When the aqueous reaction Si(CH3)2(OSiH3)(CH=CH2) + HF → SiF(CH3)2(CH=CH2) + SiH3(OH) (undissociated species, c = 1 mol/L, pure H2O as implicit solvent only) is calculated with DLPNO-CCSD(T)/CBS//B3LYP-D4 plus ωB97M-V/SMD solvation (remark: checked against only a few measurements; the continuum hydrates HF too weakly), the Gibbs energy of reaction at 25 °C is -32.7 kJ/mol.

We ran ωB97M-V/SMD//B3LYP-D4 on the reaction SiF$_3$(Ge(SiH$_3$)$_3$) + H$_2$O = SiF$_3$(OH) + GeH(SiH$_3$)$_3$ (aqueous, as written) (undissociated species, c = 1 mol/L, pure H2O as implicit solvent only) (remark: checked against only a few measurements) and found that its Gibbs energy of reaction at 25 °C is -92.7 kJ/mol and its electronic energy of reaction is -69.5 kJ/mol.

When the aqueous reaction H2O2 + GeF2(OH)(GeH3) → H2O + GeF2(OH)(OGeH3) (undissociated molecules at 1 mol/L in pure water, no explicit solvent) is calculated with r2SCAN-D4/SMD//B3LYP-D4 (remark: checked against only a few measurements), the Gibbs energy of reaction at 25 °C is -335.6 kJ/mol.

When the reaction of NH$_2$OH with Ge(OH)$_3$(SiH$_3$) in water to give Ge(OH)$_3$(ONH$_2$) and SiH$_4$ (undissociated species, c = 1 mol/L, pure H2O as implicit solvent only) is calculated with r2SCAN-D4/SMD//B3LYP-D4 (remark: checked against only a few measurements), the Gibbs energy of reaction at 25 °C is -16.6 kJ/mol.

We ran r2SCAN-D4/SMD//B3LYP-D4 on the aqueous reaction H2O + Ge(OH)3(NHGeF3) → Ge(OH)3(NH2) + GeF3(OH) (undissociated molecules at 1 mol/L in pure water, no explicit solvent) (remark: checked against only a few measurements) and found that its Gibbs energy of reaction at 25 °C is -9.8 kJ/mol.

We ran PBE0-D3(BJ)/SMD//B3LYP-D4 on the reaction of S(O)$_2$(OH)(OOH) with SiF$_2$(OH)(CH$_2$SiH$_3$) in water to give H$_2$SO$_4$ and SiF$_2$(OH)(OCH$_2$SiH$_3$) (undissociated species, c = 1 mol/L, pure H2O as implicit solvent only) (remark: checked against only a few measurements) and found that its Gibbs energy of reaction at 25 °C is -310.9 kJ/mol.

When the reaction of HF with SiF$_3$(SiH$_2$F) in water to give SiH$_3$F and SiF$_4$ (undissociated species, c = 1 mol/L, pure H2O as implicit solvent only) is calculated with DLPNO-CCSD(T)/CBS//B3LYP-D4 plus ωB97M-V/SMD solvation (remark: checked against only a few measurements; the continuum hydrates HF too weakly), the Gibbs energy of reaction at 25 °C is -150.8 kJ/mol.

We ran ωB97M-V/C-PCM//B3LYP-D4 on the reaction of H$_2$O$_2$ with Ge(OH)(GeH$_3$)$_2$(OGeH$_3$) in water to give Ge(OH)(OOH)(GeH$_3$)$_2$ and GeH$_3$(OH) (undissociated species, c = 1 mol/L, pure H2O as implicit solvent only) (remark: checked against only a few measurements) and found that its Gibbs energy of reaction at 25 °C is 2.8 kJ/mol.